α-cristobalite SiO2(101) surface with 4.9 NH2/nm², band of the symmetric N-H stretch of weakly hydrogen-bonded NH2 bonded to Si (the lower in wavenumber of 2 such; one mode per cell) at the reacting site before the step N-H* + Hf(NEtMe)4 → N-Hf(NEtMe)3* + HNEtMe, 1.6 nm² cell by rev-vdW-DF2 (remark: such values missed their lab check in r2SCAN+rVV10; one of several forms of this termination) → harmonic wavenumber 3308 cm-1
beta-Si3N4 (P63/m), B on Si's site next to Hf on Si's site, charge 0, C1 but nearly Cs symmetry, local vibrational mode: the 2nd highest of 3, in a phonon gap by DFT (r2SCAN) (remark: its lab check passed, but had no case like this; may lie within the host's longitudinal optical band) → harmonic wavenumber 773 cm-1, harmonic wavenumber (¹⁰B in place of ¹¹B at the defect's B) 789 cm-1, harmonic wavenumber (¹⁵N in place of ¹⁴N at an N 1.58 Å from the defect's B) 765 cm-1
(2×1) reconstruction of clean Si(001), band of the Ge-Si stretch of SiH2 bonded to C and Ge (one mode per cell) at the reacting site after the step SiH3CH3(g) → SiH2CH3* + H* (at neighbouring atoms of two dimers in one row (bare Ge and bare Ge)), 2.4 nm² cell by DFT-PBEsol (remark: the product may have lower forms) → harmonic wavenumber 339 cm-1
hydroxylated α-Al2O3(0001) (15.3 bridging OH/nm²), band of the bend of OH bonded to two Al (the highest in wavenumber of 4 such; one mode per cell) at the reacting site before the step O-H* + SiMe3Cl → O-SiMe3* + HCl, 1.4 nm² cell by DFT-PBEsol (remark: such values missed their lab check in r2SCAN+rVV10) → harmonic wavenumber 960 cm-1
Ge (germanium), substitutional N atom (N_Ge), at the measured lattice, charge +1, Td symmetry, local vibrational mode: the only one, 3-fold degenerate by hybrid DFT (HSE06) → harmonic wavenumber (64-site cell, one k-point) 417 cm-1
otherwise H-covered 4H-SiC(000-1) with bilayer steps, band of the antisymmetric deformation of SiH3 bonded to Si (2 modes per cell) at the reacting site after the step SiH4(g) → SiH3* + H* (at an atom of a step's edge and the lower terrace's nearest (bare Si and bare C); with very narrow terraces), 2.6 nm² cell by r²SCAN+rVV10 (remark: the product may have lower forms) → harmonic wavenumber (intensity-weighted mean) 946 cm-1, harmonic wavenumber with D in place of H 678 cm-1
(-111) facet of monoclinic HfO2 hydroxylated to 2.3 terminal and 2.3 bridging OH sites per nm², loss peak (mostly the O-H stretch of hydrogen-bonded OH bonded to two Hf) in the infrared difference spectrum (after less before, reacting groups only, field normal to the surface, 20 cm-1 line width) of the step O-H* + SiMe3Cl → O-SiMe3* + HCl, 1.3 nm² cell by r²SCAN+rVV10 (remark: such values missed their lab check in r2SCAN+rVV10; the product may have lower forms) → harmonic wavenumber 3113 cm-1
gaseous Al(OH2)⁻, singlet, rearranged, anion of: aquaaluminium by ωB97X-D3(BJ) → harmonic wavenumber (mode 1 of 6 in ascending order) 503 cm-1, harmonic wavenumber (mode 2 of 6 in ascending order) 610 cm-1, harmonic wavenumber (mode 3 of 6 in ascending order) 657 cm-1, harmonic wavenumber (mode 4 of 6 in ascending order) 792 cm-1, harmonic wavenumber (mode 5 of 6 in ascending order) 1449 cm-1, harmonic wavenumber (mode 6 of 6 in ascending order) 3909 cm-1